ωB97M-V//ωB97X-D3(BJ) predicts that the gas-phase dissociative ionization e⁻ + CoCp(thf) → Co(thf)⁺ + Cp + 2 e⁻ (thf: tetrahydrofuran) (remark: not checked against measurements) has a thermochemical threshold E_th(0 K) of 9.04 eV. rev-vdW-DF2 predicts that HCOOH adsorbed on Ru(0001) precovered with 5.9 CH3 per nm² (1.02 nm² cell) (remark: this method missed its lab check on clean surfaces) has an adsorption energy E_ads (negative = bound) of -0.70 eV and a ΔE_ads relative to the clean surface (positive = weaker adsorption) of 0.14 eV. r2SCAN predicts that a Zn substitutional on Al paired with a Ti substitutional on Al in wurtzite aluminum nitride (charge 0, atom: Zn with 4 N at 2.00 to 2.07 Å, part of the defect) has a QTAIM atomic charge of Zn in the ground state of 1.08 e. transition-state theory on RPBE with r2SCAN+rVV10's prefactor gives a Ti monomer on Ag(110) (remark: the same calculation in r2SCAN+rVV10 missed its lab check on barriers; the adatom is metastable, as it's lower once it enters or rearranges the surface) a single-path hopping rate in the second most favorable direction at 25 °C of 3.1e-09 s⁻¹, a single-path hopping rate in the second most favorable direction at 100 °C of 5.7e-05 s⁻¹, a single-path hopping rate in the second most favorable direction at 250 °C of 4.0 s⁻¹ and a single-path hopping rate in the second most favorable direction at 400 °C of 2000 s⁻¹. ωB97M-V//ωB97X-D3(BJ) predicts that the gas-phase dissociation MoO2H(iPr-amd)⁺ (rearranged) → MoO2H + iPr-amd⁺ (rearranged) (iPr-amd: N,N'-diisopropylacetamidinato) (remark: not checked against measurements) has a dissociation energy at 0 K of 3.93 eV. DD-PBE0 predicts that oxygen vacancy in amorphous gallium–tin oxide (Ga:Sn atomic ratio 1:1) (remark: a learned potential made the glass; not checked against measurements; in r2SCAN it would probably ionise first at most sites; a larger cell would probably lower r2SCAN's barrier at most sites) has a site-to-site standard deviation of the minimum single-hop vacancy migration barrier, q = 0 of 0.93 eV. HSE06 gives N vacancy close to the GaN(1-100)/SiO2 interface (3.3-Å depth into GaN relative to interface 1, bonded to 4 Ga atoms) (remark: one site in one model; a metastable level; this method missed its lab check) a (+2/+1) charge transition level above the VBM of amorphous SiO2 of 1.43 eV and an E_C − E_t (+2/+1, a-SiO2) of 6.04 eV. transition-state theory on PBEsol with r2SCAN+rVV10's prefactor gives an isolated Ni adatom on Al(111) under 1.5% biaxial tensile strain (remark: not checked against measurements; the prefactor is assumed, and may be tenfold off; only a scale, as the barrier is under 3 kT) a k_ex per path, adatom ↔ surface atom (T = 25 °C) of 5.8e+11 s⁻¹, a k_ex per path, adatom ↔ surface atom (T = 100 °C) of 8.2e+11 s⁻¹, a k_ex per path, adatom ↔ surface atom (T = 250 °C) of 1.2e+12 s⁻¹ and a k_ex per path, adatom ↔ surface atom (T = 400 °C) of 1.5e+12 s⁻¹. r2SCAN with a full core hole gives an O atom (neighbours Ga at 1.87 Å (which has 4 O), Ga at 1.95 Å (4 O), Ga at 1.97 Å (5 O), In at 2.44 Å (6 O)) in amorphous InGaO_x (In/Ga = 2/1) (no defects, quench #7, broadening = 1 eV, energy calibrated to expt. ZnO peak) (remark: not checked against measurements; a learned potential made the glass) a σ_peak (O K-edge absorption, 1st of 2 peaks) of 1.03 Mb and an O K-edge XAS peak cross-section (peak 2 of 2) of 1.21 Mb. r2SCAN+rVV10 predicts that the Wulff shape of α (corundum, R-3c) Ga2O3 (with water at a chemical potential of -1.5 eV from a free molecule's energy at 0 K, built from the faces (0001), (01-12), (10-10), (11-20)) (remark: not checked against measurements) has an area share of the (11-20) faces of 34 %, an area share of the (0001) faces of 26 %, an area share of the (01-12) faces of 26 % and an area share of the (10-10) faces of 14 %. r2SCAN predicts that Pt on Zr's site in ZrC (Fm-3m) (remark: not checked against measurements) has a solution energy of Pt relative to bulk Pt and bulk Zr of 5.16 eV. rev-vdW-DF2//r2SCAN+rVV10 predicts that Zr(NEtMe)4 adsorbed on Si0.5Ge0.5(100), with OH on each dimer's Si and H on its Ge, on alternate sides of the row (coverage 0.41 per nm², reacted: ZrC12H33N4 (with H from the surface, on O)) (remark: not checked against measurements; one random arrangement of the alloy; other products may be lower) has a reactive chemisorption energy, gas-phase reference (negative = exothermic) of -2.18 eV. PBEsol gives palladium silicide (Pd2Si) (P-62m) (Fe2P-type phase, under pure shear stress on (11-20) along [0001]) (remark: the same calculation in r2SCAN missed its lab check) an ideal shear strength (first maximum of the true stress) of 12.9 GPa. HSE06 on r2SCAN geometries predicts that an O atom (bonded to 2 In, 1 Ga and 1 Zn; 3.50 Å from the defect) at an O vacancy with one H 2.7 Å away (charge -1; as H on metal; the missing O was bonded to 4 In; the metals nearest to the vacant site are In at 1.9 Å, In at 2.3 Å, In at 2.6 Å, In at 2.7 Å and In at 2.8 Å) in amorphous InGaZnO_x (In/Ga/Zn molar ratio 3/1/1) (remark: such values missed their lab check; a learned potential made the glass; it may ionize in a larger cell; metals trap two of the electrons, and in HSE06 such forms are almost never as stable as charge +1) has a C_Q (e²qQ/h) of ¹⁷O of 3.17 MHz. HSE06 gives an O vacancy paired with a Si substitutional on Hf in HZO (HfZrO4) (Pc) (on the O sublattice with 2 Hf and 1 Zr neighbours, average bond length 2.11 Å, total magnetization 0 μB for q = 0 and 1 μB for q = -1, in a metastable structure at q = 0) (remark: one vibration describes it poorly; such values missed their lab check) a Huang–Rhys factor in charge state 0, starting from the geometry of charge state -1 of 22, a ħω_eff, charge state q = 0, along the 0/-1 configuration coordinate of 42 meV, a Huang–Rhys factor in charge state -1, starting from the geometry of charge state 0 of 31 and a ħω_eff, charge state q = -1, along the 0/-1 configuration coordinate of 26 meV. HSE06 on r2SCAN geometries predicts that an O atom (bonded to 2 In and 2 Zn at 1.93 to 2.21 Å) in amorphous In-Ga-Zn oxide (In:Ga:Zn = 5:1:6) (defect-free, quenched sample 5) (remark: such values missed their lab check; a learned potential made the glass) has a C_Q (e²qQ/h) of ¹⁷O of 1.47 MHz.